First-principles data

Task: estimate the r2SCAN+rVV10 result for the etch step (*Ge)(*GeH)GeCl2 + Cl2(g) → (*GeH)GeCl3 + *GeCl (Cl2 breaking the Ge-Ge back bond; once the site has reacted with 1 HCl) on Ge(110), with one H on each top Ge atom (1.36 nm² cell).
Answer: length of the new Ge-Cl bond in the product (shorter of two) 2.15 Å and length of the new Ge-Cl bond in the product (longer of two) 2.20 Å